Calculated properties

| Formula | Space group | Case | Functional | Remark | Soft-phonon-limited theoretical strength (true stress) [GPa] | Compressive strain (L0 − L)/L0 at the first loss of stability [%] |
|---|---|---|---|---|---|---|
| germanium monotelluride (GeTe) | R3m | polar rhombohedral structure, in compression along [10-10], other stresses relaxed | r2SCAN | not checked against measurements; approximate; only a few wavevectors were tested | 4.70 | 8.5 |